ordered Ga$_{0.2}$Al$_{0.8}$As in No. 82, neutral gallium on the aluminum site ($\mathrm{Ga_{Al}}$), 30-atom cell
functional: PBE
theoretical largest energy gap near the Fermi level: 1.459 eV
theoretical energy gap between occupied and unoccupied states: 1.459 eV